crystal  space group  theory  remark  result
OsNa2O5  Cc  r2SCAN meta-GGA  -  elastic constant (C44) 12.1 GPa; elastic constant (C55) 13.0 GPa; elastic constant (C66) 17.1 GPa; elastic constant (C15) 13.1 GPa; elastic constant (C25) 3.9 GPa; elastic constant (C35) -0.8 GPa
ZnF6  P-1  r²SCAN+rVV10  -  elastic constant (C24) -1.4 GPa; elastic constant (C25) 0.9 GPa; elastic constant (C26) -0.5 GPa; elastic constant (C34) 4.4 GPa; elastic constant (C35) 10.9 GPa; elastic constant (C36) 3.1 GPa
RuSr3N3  P6_3/m  r2SCAN meta-GGA  -  elastic constant (C11) 109 GPa; elastic constant (C12) 34.3 GPa; elastic constant (C13) 42.0 GPa; elastic constant (C33) 136 GPa; elastic constant (C44) 36.1 GPa
VFe2Pt8  C2/m  r2SCAN meta-GGA  -  elastic constant (C46) 9.2 GPa
CaLaSi2  Cmcm  r2SCAN meta-GGA  -  elastic constant (C11) 118 GPa; elastic constant (C12) 36.0 GPa; elastic constant (C13) 49.3 GPa; elastic constant (C22) 71.0 GPa; elastic constant (C23) 20.6 GPa; elastic constant (C33) 146 GPa
FeBi4S7  C2/m  r2SCAN meta-GGA  -  elastic constant (C44) 9.5 GPa; elastic constant (C55) 23.8 GPa; elastic constant (C66) 39.9 GPa; elastic constant (C15) -2.6 GPa; elastic constant (C25) 1.7 GPa; elastic constant (C35) 1.9 GPa
Pd2MnAs  Fm-3m  r2SCAN meta-GGA  elastically unstable  elastic constant (C11) 137 GPa; elastic constant (C12) 141 GPa; elastic constant (C44) 41.9 GPa
Sr3Mg2In4  C2/m  r2SCAN meta-GGA  -  elastic constant (C11) 49.5 GPa; elastic constant (C12) 25.3 GPa; elastic constant (C13) 17.6 GPa; elastic constant (C22) 80.8 GPa; elastic constant (C23) 18.3 GPa; elastic constant (C33) 61.8 GPa
TaHf4ScGe4  P4/m  r2SCAN meta-GGA  -  elastic constant (C11) 272 GPa; elastic constant (C12) 70.7 GPa; elastic constant (C13) 94.5 GPa; elastic constant (C33) 222 GPa; elastic constant (C44) 106 GPa; elastic constant (C66) 75.5 GPa
InY3S6  Pnnm  r2SCAN meta-GGA  -  elastic constant (C11) 125 GPa; elastic constant (C12) 69.3 GPa; elastic constant (C13) 48.7 GPa; elastic constant (C22) 148 GPa; elastic constant (C23) 51.1 GPa; elastic constant (C33) 157 GPa
Ga2MnS4  I-4  r2SCAN meta-GGA  -  elastic constant (C11) 63.0 GPa; elastic constant (C12) 29.6 GPa; elastic constant (C13) 37.6 GPa; elastic constant (C33) 67.1 GPa; elastic constant (C44) 36.6 GPa; elastic constant (C66) 31.1 GPa
Zn3Sc2Y3  Immm  r2SCAN meta-GGA  -  elastic constant (C11) 92.4 GPa; elastic constant (C12) 45.1 GPa; elastic constant (C13) 45.7 GPa; elastic constant (C22) 116 GPa; elastic constant (C23) 22.6 GPa; elastic constant (C33) 118 GPa
PdRh2W  Pmmn  r2SCAN meta-GGA  -  elastic constant (C44) 105 GPa; elastic constant (C55) 94.8 GPa; elastic constant (C66) 91.0 GPa
Sc4GeS3  I4/mmm  r2SCAN meta-GGA  -  elastic constant (C11) 232 GPa; elastic constant (C12) 32.8 GPa; elastic constant (C13) 32.9 GPa; elastic constant (C33) 218 GPa; elastic constant (C44) 51.2 GPa; elastic constant (C66) 51.3 GPa
AuHf4C2N  R-3m  r2SCAN meta-GGA  -  elastic constant (C11) 404 GPa; elastic constant (C12) 106 GPa; elastic constant (C13) 124 GPa; elastic constant (C33) 365 GPa; elastic constant (C44) 121 GPa; elastic constant (C14) -21.8 GPa
Ga3Hf2  Fdd2  r2SCAN meta-GGA  -  elastic constant (C44) 78.1 GPa; elastic constant (C55) 77.5 GPa; elastic constant (C66) 59.0 GPa
Al5CuNiBa  Imm2  r2SCAN meta-GGA  -  elastic constant (C44) 55.7 GPa; elastic constant (C55) 59.4 GPa; elastic constant (C66) 78.7 GPa
Ni3Hf2P3  Pnma  r2SCAN meta-GGA  -  elastic constant (C11) 307 GPa; elastic constant (C12) 144 GPa; elastic constant (C13) 131 GPa; elastic constant (C22) 304 GPa; elastic constant (C23) 117 GPa; elastic constant (C33) 317 GPa
MoCaO3  P2_1/c  r²SCAN+U  -  elastic constant (C46) -1.5 GPa
MnZn2N3  Cmc2_1  r2SCAN meta-GGA  -  elastic constant (C44) 64.1 GPa; elastic constant (C55) 62.7 GPa; elastic constant (C66) 69.6 GPa
CaRbBr2Cl  P4/mbm  r²SCAN+rVV10  -  elastic constant (C11) 33.4 GPa; elastic constant (C12) 19.7 GPa; elastic constant (C13) 17.1 GPa; elastic constant (C33) 59.3 GPa; elastic constant (C44) 10.0 GPa; elastic constant (C66) 18.7 GPa
Fe3Pd4  C2/m  r2SCAN meta-GGA  -  elastic constant (C46) -7.7 GPa
AsSeI  P2_1/c  r²SCAN+rVV10  -  elastic constant (C44) 17.6 GPa; elastic constant (C55) 7.4 GPa; elastic constant (C66) 5.5 GPa; elastic constant (C15) 2.8 GPa; elastic constant (C25) -0.8 GPa; elastic constant (C35) 5.5 GPa
InAu2BaGe  P4/nmm  r2SCAN meta-GGA  -  elastic constant (C11) 104 GPa; elastic constant (C12) 38.7 GPa; elastic constant (C13) 60.5 GPa; elastic constant (C33) 95.7 GPa; elastic constant (C44) 33.8 GPa; elastic constant (C66) 21.3 GPa